{"formula": "CaFeAs2O6", "sg": "#146", "xc": "PET-OMat-S (machine-learned potential)", "lowest Γ-point phonon frequency excluding acoustic modes (imaginary reported as negative) [cm^-1]": 49.29}
{"formula": "Sr2CdSb2", "sg": "#36", "xc": "MACE-MPA-0 (machine-learned potential)", "G_VRH [GPa]": 16.22, "Hill-averaged Young's modulus [GPa]": 40.66, "Voigt-Reuss-Hill Poisson ratio ν_VRH": 0.253, "aggregate compressional wave velocity V_P [km/s]": 3.068, "v_t (polycrystal) [km/s]": 1.764, "Θ_D (elastic) [K]": 180.3}